formula, space group, case, functional, "r_min(Zn–As), charge state q = +2 [Å]", "r_min(Zn–Al), charge state q = +1 [Å]", "r_min(Zn–Al), charge state q = 0 [Å]"
tetragonal Al2SbAs, "P-4m2, no. 115", "zinc interstitial defect (Zn_i), ordered alloy", DD-RSH-CAM, 2.57, 2.75, 2.72